When Hg4F9 (P-42m) is calculated with r2SCAN meta-GGA, the density is 9.30 g/cm³, the energy above competing phases is 81 meV/atom, the cohesive energy is 2.18 eV/atom and the states at Fermi level is 0.43 per eV per atom.
We ran r2SCAN meta-GGA on tetragonal SmTlPb₂ (P4/mmm, tetragonal) and found that its density is 11.21 g/cm³, its energy above competing phases is -4 meV/atom and its states at Fermi level is 0.27 per eV per atom.
We ran r2SCAN+D4 on monoclinic SiSBr₂ (P2₁/c, monoclinic) and found that its density is 3.01 g/cm³ and its energy above competing phases is 7 meV/atom. Measurements on SiSBr2 (phase not stated) find a density of 2.945 g/cm³ (orthorhombic, X-ray density).
We ran r2SCAN+rVV10 on tetragonal UMn₂N (P4/nmm, tetragonal) and found that its density is 10.01 g/cm³, its energy above competing phases is 111 meV/atom, its cohesive energy is 5.10 eV/atom and its states at Fermi level is 0.69 per eV per atom.